CH3CCHCCH3_ads → CH3CCHCCH2_ads + H_ads on aluminum-terminated Ni2Al3(10-11) by harmonic transition-state theory on RPBE//rev-vdW-DF2 => log10(kf/s⁻¹) at 200 °C 3.0, log10(kf/s⁻¹) at 300 °C 4.7, log10(kf/s⁻¹) at 400 °C 5.9, log10(k_rev/s⁻¹) at 300 °C, per site at unit coverages 4.2